Simulation summary

EAM (force field) predicts that the hexagonal AuPt (112̄0) surface in P6̄m2, No. 187 (9.7 Å film) has a surface energy σ of 0.80 J/m2. rVV10 gives a neutral tungsten-on-selenium antisite (next to 3 Mo) in hexagonal ordered W₀.₅Mo₀.₅Se₂ in P6̄m2, No. 187 (24-atom cell) (remark: doubtful: the moment doesn't fit the electron count, so bands are partly filled on this k-mesh) a total spin moment per cell of 1.867 μ_B and a largest local magnetic moment (spin contribution) of 0.698 μ_B. PBE predicts that Sr2TiSnO6 in I4/m has a cell length a of 5.655 angstrom, a length of lattice vector c of 8.117 angstrom, a mass per unit volume of 5.601 g/cc, an average nearest-neighbor distance ⟨dNN⟩ of 2.117 angstrom and a Sr–neighbour distance averaged over the 12 closest atoms of 2.849 angstrom. PET-OMat-S (machine-learned potential) gives trigonal Sc₂YN₃ in P3̄m1, No. 164 a Hill shear modulus of 133.9 GPa, an isotropic Young's modulus in the Voigt–Reuss–Hill (VRH) scheme of 320.9 GPa, an elastic constant C11 of 356.1 GPa, an elastic constant C12 of 92.93 GPa, an elastic constant C13 of 80.85 GPa and an elastic constant C33 of 373.2 GPa.